Calculated properties

Crystal; Space group; Case; Functional; Remark; Result
PtSi; Pnma; freestanding (100) thin film (t = 0.84 nm), 12 atomic planes, Si termination top and bottom, bulk-truncated d12(Si–Pt) = 0.96 Å, 300 K, I ∥ [001]; r2SCAN meta-GGA; not checked against measurements; Sharvin conductance per width GSh/W at a Fermi-level offset of +0.2 eV 4.25 G₀/nm
amorphous ternary oxide containing gallium and zinc in a mole ratio of 1 to 2; -; "O vacancy (charge +1; the missing O was bonded to 1 Ga and 2 Zn; nearest metals Ga at 1.6 Å, Zn at 1.9 Å, Zn at 2.1 Å, Ga at 2.9 Å and Zn at 3.4 Å)"; HSE06 on r2SCAN geometries; "not checked against measurements; a learned potential made the glass; this form is never the stable one in HSE06"; "root-mean-square width of the entire electron spin resonance spectrum arising from indium, gallium and hydrogen hyperfine interactions 101.6 mT; residual In, Ga and H hyperfine-induced ESR width without the dominant nucleus (SD of the full spectrum about its centre) 2.8 mT; spin participation ratio (as a fraction of a cell of about 160 atoms) 0.034"
non-crystalline Y₂Si₂O₇; -; reaction Si-O + HF → Si-F + H-O of one molecule with one Si-O bond, for one 1.57 Å Si–O bond chosen for a low-energy transition state, attacked Si bonded to 4 O, leaving O bonded to 1 Si and 2 Y at 125° and 140° to that bond; PBE0-D3(BJ) on r2SCAN+rVV10 geometries; "a learned potential made the glass; the attacked bond doesn't fully break"; calculated Γ-point electronic gap of the cell in the reaction's final state 6.72 eV
m-HfO₂; -; nearest-neighbor W_Hf–S_O pair, charge -1, spin 3/2, on the O site with 3 Hf at a mean 2.08 Å, about C1 symmetry, nucleus: O with 3 Hf at 2.04 to 2.11 Å, 3.0 Å from the atom with the most spin; HSE06 hybrid DFT; -; "Fermi contact hyperfine coupling a_iso of ¹⁷O -6.94 MHz; anisotropic ¹⁷O hyperfine coupling constant b (A∥ = a + 2b) -1.29 MHz; oxygen-17 quadrupole coupling constant (QCC) 2.60 MHz; η 0.08; net spin within the atom's Voronoi cell 0.040 electrons; Ns↑ − Ns↓ in the atom's PAW sphere 0.002 electrons"
Cl on O's site in amorphous In-Ga-Zn oxide (In:Ga:Zn = 1:1:2); -; at an O site originally bonded to Zn at 1.97 Å, In at 2.12 Å, In at 2.17 Å, In at 2.30 Å; HSE06 (relaxed in HSE06); "a learned potential made the glass; not checked against measurements; one site in one model; includes a lasting rearrangement of the glass"; Fermi level, counted upwards from the conduction band minimum, at which the ion takes two electrons and parts into a neutral O vacancy and a distant ion (charge +1) 0.15 eV
hydrogen interstitial defect in amorphous In-W-Zn oxide of metal composition In:W:Zn = 3:1:2; -; N = 155 atoms, sample 3; HISS; "a learned potential made the glass; the activation energy is too high, to judge by measurements on In-Ga-Zn oxides"; long-range migration barrier from the lowest-energy site, charge state +1 1.37 eV
4H-CSi; -; nearest-neighbor Mg_Si–As_Si pair, minimum-energy configuration at every charge state; HSE06 hybrid DFT; not checked against measurements; "V_rel (q = 0) 9.3 Å3; dE_f/dε for biaxial strain in the (001) plane, tension positive, q = 0 -235 meV/%; strain derivative of the defect formation energy for uniaxial stress along [100] (tensile strain positive), charge state 0, minimum over defect orientations -123 meV/%; highest slope of formation energy vs. tensile strain among defect orientations, uniaxial stress along [100], charge 0 -69 meV/%"
amorphous In-Ga-Zn-O (In:Ga:Zn = 2:3:1); -; "O atom (neighbours Ga at 1.91 Å (which has 3 O), Ga at 1.99 Å (5 O), Zn at 2.02 Å (4 O), In at 2.29 Å (5 O); 2.67 Å from the defect) at an O vacancy holding one H (charge -1; as H on metal; the missing O was bonded to 2 In, 1 Ga and 1 Zn; nearest metals In at 2.1 Å, Zn at 2.1 Å, Ga at 2.3 Å, In at 2.9 Å and Ga at 3.4 Å)"; HSE06 ΔSCF on r2SCAN geometries; "not checked against measurements; a learned potential made the glass; it may ionize in a larger cell; metals trap two of the electrons, and in HSE06 such forms are almost never as stable as charge +1; without the cell's charged background, about 0.2 eV higher per unit of positive charge"; O 1s core-level binding energy shift relative to the O average in the defect-free film -0.26 eV